DFT results

At the CHGNet 0.3.0 (machine-learned potential) level, the (110) surface of Hf5Fe4Zn (P4/mmm) (6.6 Å film) shows a surface energy σ of 1.19 J/m^2. At the vdW-DF2 level, the (10-11) surface of ZrTi6Sb6 (P6/mmm) (12.9 Å film) (remark: doubtful: it includes the strain energy of another functional's geometry) shows a surface energy σ of 0.70 J/m^2. At the HISS level, the (001) surface of InNbO4 (C2/m) (13.3 Å film) (remark: doubtful: it includes the strain energy of another functional's geometry) shows a surface energy σ of 1.01 J/m^2. At the HSE06 level, the (100) surface of SnTe5 (P2/m) (5.5 Å film) (remark: doubtful: it includes the strain energy of another functional's geometry) shows a surface energy σ of 0.21 J/m^2. At the vdW-DF2 level, an AgGa5Mg4(110) slab (#123) (t_film = 6.3 Å) (remark: doubtful: it includes the strain energy of another functional's geometry) shows a surface energy σ of 0.36 J/m^2. According to EAM (force field), a Co2Ni5Pd(11-20) slab (#160) (t_film = 5.0 Å) has a surface energy σ of 1.97 J/m^2. According to r2SCAN+D3(BJ)-ATM, a Mg3RhSc4(110) slab (#123) (t_film = 11.5 Å) (remark: doubtful: it includes the strain energy of another functional's geometry) has a surface energy σ of 1.30 J/m^2. According to r2SCAN+D3(BJ)-ATM, an ordered TiIn0.8Ga0.2(110) slab (#123) (t_film = 4.1 Å) has a surface energy σ of 1.62 J/m^2. According to r2SCAN, an Ag(311) slab (t_film = 4.9 Å) has a surface energy σ of 1.05 J/m^2. Experimentally, Ag (Fm-3m) has a mean surface energy of 1.14 J/m² (crystal-vapor). At the WC level, an AlNbO4(010) slab (#15) (t_film = 10.1 Å) (remark: doubtful: it includes the strain energy of another functional's geometry) shows a surface energy σ of 1.90 J/m^2. At the HSE06 level, the (001) surface of Pb3S2Br2 (C2/m) (7.6 Å film) shows a surface energy σ of 0.04 J/m^2. According to WC, a Be2SSe4Zn3(010) slab (#8) (t_film = 5.7 Å) (remark: doubtful: it includes the strain energy of another functional's geometry) has a surface energy σ of 0.60 J/m^2. According to r2SCAN, an AlPt5(100) slab (#12) (t_film = 17.2 Å) has a surface energy σ of 1.71 J/m^2. At the PBEsol level, a CNNb2(100) slab (#44) (t_film = 7.4 Å) shows a surface energy σ of 3.05 J/m^2. At the HSE06 level, a CoIrZnZr(110) slab (#216) (t_film = 8.7 Å) (remark: doubtful: it includes the strain energy of another functional's geometry) shows a surface energy σ of 2.33 J/m^2. According to PBEsol, the (100) surface of Co2NiAgAl4 (Cmmm) (12.1 Å film) has a surface energy σ of 1.98 J/m^2.